Computed values

a-InGaZnO4 (cooling rate 3 K/ps), O atom (bonded to 2 In and 1 Ga; 1.77 Å from the defect) at interstitial H (charge +1; as a hydroxyl; nearest metals In at 2.3 Å, Zn at 2.4 Å, Zn at 2.4 Å, Ga at 2.7 Å and In at 2.8 Å) by r2SCAN (remark: not checked against measurements; a learned potential made the glass; includes a lasting rearrangement of the glass; without the cell's charged background, about 0.2 eV higher per unit of positive charge; with the core hole its sign may differ) -> initial-state ΔBE(O 1s) vs. the O mean in the defect-free film -0.69 eV, O 1s binding energy shift in the initial-state approximation, relative to the same atom without the defect 0.17 eV
organosilicate glass (SiCOH) with 25% of its bridges as Si-CH2-Si (Si32C16O48H32 model), one Ar atom by r²SCAN on r²SCAN+rVV10 geometries (remark: not checked against measurements; the glass is a bond-switching model) -> E(host + gas) − E(host) − E(free gas) at the most stable site (median of 5 cells) -0.08 eV
pair of neutral Br and La atoms in vacuum, lowest electronic state found, spin-unrestricted by scalar-relativistic r²SCAN -> difference between the numbers of majority- and minority-spin electrons at 0.3 Å 0.00, difference between the numbers of majority- and minority-spin electrons at 0.35 Å 2, difference between the numbers of majority- and minority-spin electrons at 0.4 Å 2, difference between the numbers of majority- and minority-spin electrons at 0.45 Å 2, difference between the numbers of majority- and minority-spin electrons at 0.5 Å 0.00, difference between the numbers of majority- and minority-spin electrons at 0.6 Å 6
amorphous Ga-Zn oxide (Ga:Zn = 1:2), Zn atom (bonded to 3 O; to 4 O without the defect; 2.49 Å from the defect) at an O vacancy (charge +2; the missing O was bonded to 1 Ga and 2 Zn; nearest metals Zn at 2.5 Å, Zn at 2.5 Å, Ga at 2.9 Å, Ga at 3.1 Å and Ga at 3.4 Å) by LAK on r²SCAN geometries (remark: such values missed their lab check; a learned potential made the glass; includes a lasting rearrangement of the glass) -> ⁶⁷Zn quadrupole coupling constant (C_Q) 43.7 MHz
alpha-aluminum oxide, Na_Al, charge -2, atom: O with 3 Al at 1.77 to 1.87 Å and 1 Na at 2.04 Å, 2.0 Å from the defect by r²SCAN ΔSCF (remark: such values missed their lab check) -> O 1s binding energy shift with respect to the pristine bulk -1.75 eV, initial-state component of the oxygen 1s XPS chemical shift, referenced to the defect-free host -1.97 eV, ΔEB(O 1s) due to final-state effects (vs. the pristine host) 0.22 eV
Al(CH3CH(CH2)CH3)2(acac) adsorbed on Al/Co-terminated CoAl(110), acac: acetylacetonate by optB88-vdW//rev-vdW-DF2 (remark: the same calculation in rev-vdW-DF2 missed its lab check) -> adsorption energy E_ads (negative = bound) -2.08 eV, formation energy taking Al(s), CH4(g), H2O(g) and H2(g) as the reference states 6.06 eV
reactant-complex minimum on the gas-phase potential energy surface for MoOF4 + Si(NH2)(OSiH3)3 → MoO(NH2)F3 + SiF(OSiH3)3, singlet; second reactant: a molecular model of an amino group on oxide; surface modeled: silicon oxynitride by ωB97X-D3(BJ) -> ΔS with respect to the free reactants at 298 K and 1 bar -189.0 J/(mol K), Hirshfeld charge of the first reactant fragment -0.08 e
the aqueous cleavage of the Ge-O bond of GeF3-OGe(OH)3 (a cluster model of GeO2) by HF2⁻, 3 further explicit waters, etchant at 1 mol/L, associative path by PBE0-D3(BJ)/SMD//B3LYP-D4 (remark: this method missed its lab check) -> G_rel of the reactant complex (RC) at 25 °C, with the infinitely separated reactants set to zero 12.6 kJ/mol, free-energy difference at 25 °C (first intermediate, an adduct, minus separated reactants) -54.1 kJ/mol, Gibbs free energy change ΔG on going from the separated reactants to the second TS (Ge–O bond formation) at 25 °C -44.1 kJ/mol, second-intermediate free energy referenced to the free reactants (adduct, 25 °C) -70.7 kJ/mol, Gibbs energy ΔG at 25 °C of the third TS referenced to the separated reactants (Ge–O bond rupture accompanied by 3 hydrogen transfers) -38.8 kJ/mol, product-complex free energy at 25 °C, referenced to the free reactants -88.2 kJ/mol
a-SiO2 functionalized with OH at 4.1 groups/nm², C atom (in a molecule with no bond to the surface; bonded to 2 H and 2 C; one of 2 alike) of intact adsorbed tricarbonyl(1,3-cyclohexadiene)ruthenium, coverage 0.69 per nm² by PBEsol ΔSCF on r²SCAN+rVV10 geometries (remark: not checked against measurements; one small patch, and a learned potential made the glass; the surface is metastable, as it has a lower form) -> core-level C 1s binding-energy shift (relative to C bonded to 2 H and 2 C in gaseous Ru(chd)(CO)3) -0.53 eV
reaction Rh(acac)(cod)* → Rh(cyclo[CH2CH2CHCHCH2CHCHCH])(acac)* + H* on Rh(111) precovered with 10.2 H per nm², 1.57 nm² cell, acac: acetylacetonate, cod: 1,5-cyclooctadiene by RPBE//rev-vdW-DF2 (remark: it binds differently on the clean surface) -> change in transition-state energy from the clean surface, with both energies relative to the gas 0.59 eV
Mo(110) with half a monolayer of O adsorbed at three-fold hollows in a (2×1) pattern, O atom (bonded to C, and to 2 Mo of the surface; O-C 1.29 Å, O-surface Mo 2.20 to 2.21 Å) of intact adsorbed Mo(CO)6, coverage 0.89 per nm² by r²SCAN ΔSCF on r²SCAN+rVV10 geometries (remark: its lab check passed, but had no case like this; at best metastable, as a reacted form is lower) -> O 1s binding energy (referenced to the Fermi level, calibrated to one measured line) 531.63 eV
β-Si3N4 (P63/m), O on N's site, 2c (on the threefold axis) N site, charge +1, no free-carrier scattering, 1e20 defects/cm³, averaged over directions by PBEsol (partly with r²SCAN force constants) + T-matrix and Boltzmann transport (remark: the same calculation in r2SCAN missed its lab check on dopants that give free carriers; the defect's scattering is probably a little low; this method makes the pure crystal's conductivity far too high) -> phonon thermal conductivity at 300 K with defect-induced force-constant changes but no mass difference 150 W m⁻¹ K⁻¹
cobalt (Fm-3m), interstitial H (H_i) diffusion, ferromagnetic by PBEsol on rescaled RPBE geometries (remark: the same calculation in RPBE missed its lab check on activation energies) -> migration barrier for 3D diffusion without ZPE correction 0.53 eV, Em for 3D diffusion (incl. RPBE ZPE) 0.56 eV
4H-SiC (P63mc), Ti on Si's site next to a vacancy of C, on the hexagonal site of C and the quasi-cubic site of Si, net spin 0 μB at charge +2 and 1 μB at charge +1 by HSE06 -> (2+/1+) defect level above the top of the valence band 0.88 eV, (2+/1+) defect level below the bottom of the conduction band 2.26 eV
non-crystalline In–Ga–Zn oxide with [In]:[Ga]:[Zn] = 5:1:6, Zn atom (bonded to 3 O; to 4 O without the defect; 3.22 Å from the defect) at an O vacancy (charge 0; the missing O was bonded to 1 In, 1 Ga and 1 Zn; nearest metals Zn at 1.5 Å, Ga at 1.7 Å, In at 2.7 Å, Zn at 3.2 Å and Zn at 3.4 Å) by LAK on r²SCAN geometries (remark: such values missed their lab check; a learned potential made the glass; it may ionize in a larger cell) -> ⁶⁷Zn quadrupole coupling constant (C_Q) 50.8 MHz
freestanding (011)-oriented monoclinic HfO2 (P21/c) thin film with a thickness of 8 cation layers, 1×2 cell, bare by LDA on r²SCAN+rVV10 geometries (remark: not checked against measurements) -> surface energy γ (mean of both faces) 1.8 J/m^2, total energy relative to the bulk m-phase (P21/c) 532.9 meV per cation, magnitude of the vacuum-level step across the film 0.00 eV
gas-phase reaction Si(CH3)3(OCH3) + SiH3NHSiH3 → Si(CH3)3(N(SiH3)2) + CH3OH, second reactant: a molecular model of an imide bridge; surface modeled: silicon nitride by r²SCAN-D4//ωB97X-D3(BJ) (remark: not checked against measurements) -> enthalpy of reaction at 298 K 33.7 kJ/mol
pseudomorphic Zn film on Pd(111) by r²SCAN+rVV10 -> film strain from lattice mismatch, own HCP (0001) reference (+ = tensile, − = compressive) 6.0 %, biaxial misfit strain relative to fcc (111) at equal atomic volume (tensile positive) 1.2 %
polar o-Hf0.5Zr0.5O2 with 6.25% of the cations replaced by Sc and 1.56% of the O sites left vacant as compensation, (001) film at -1% biaxial strain, one quasi-random Hf15Zr15Sc2O63 cell, uniform polarization reversal with oxygen crossing the cation planes, through Pbcm by r2SCAN (remark: not checked against measurements) -> transition-state energy for polarization switching, relative to the initial polar state 157.4 meV per formula unit, energy of the switched state relative to the initial state, with the dopant sites unchanged 2.5 meV per formula unit, spontaneous polarization Ps (half the switched charge along c) 67.1 μC/cm²
the gas-phase ion-pair formation e⁻ + Ru(cod)(CO)2 → Ru(CO)2⁻ + cod⁺ + e⁻, cod: 1,5-cyclooctadiene by PBE0-D3(BJ)//ωB97X-D3(BJ) (remark: not checked against measurements) -> thermochemical onset at 0 K 9.71 eV
gaseous GaMe3(OH2)⁺, doublet, cation of: aquatrimethylgallium by ωB97X-D3(BJ) -> minimum center–ligand bond length r(Ga–C) 1.936 Å, maximum Ga–C distance (central atom to ligand) 2.382 Å, d(Ga–O) 2.086 Å, smallest carbon–gallium–carbon angle 99 deg, max. bond angle C-Ga-C 150 deg, C-Ga-O bond angle (min.) 95 deg
gaseous SnF2(NH2)⁺, singlet, cation of: amidodifluorotin by ωB97X-D3(BJ) (remark: a structure keeps a stray imaginary mode) -> zero-point vibrational energy (ZPVE) 0.793 eV, maximum harmonic vibrational wavenumber 3691 cm⁻¹
Ge(111) with a monolayer of Cl (one on each outermost Ge atom), etch step (*Ge)3GeCl + H2O(g) + H2O(g) → (*Ge)3Ge(OH) + HCl(g) + H2O(g) (H2O replacing Cl, with a second H2O as the proton's relay), 1.25 nm² cell by r²SCAN+rVV10 -> zero-point energy term ΔZPE in the reaction barrier from the adsorbed state -0.03 eV, zero-point energy correction to the TS energy with respect to the isolated reactants 0.09 eV, ZPE correction to the coadsorption energy of both molecules before reaction 0.12 eV, change in zero-point energy from isolated reactants to isolated products -0.06 eV
As substituting for Si at the coincidence interface of C54 TiSi2(001) with Ti-terminated TiN(111), most stable site, one solute atom per 1.38 nm², matched at 7:19 surface cells, rotated by 4.2°, TiN strained by -3.1% and -3.6%, with a the shortest axis and c the longest by r2SCAN (remark: an idealized interface, with no sites tried inside the TiN; may not be fully relaxed; the host has moments that may be an artifact; the interface was relaxed in a higher electronic state) -> distance from the As solute to the nearest Ti atom 2.45 Å, distance from the As solute to the nearest Si atom 2.48 Å, atoms-in-molecules (AIM) charge of the As solute atom -1.19 e, Voronoi atomic volume of segregated As 14.8 Å3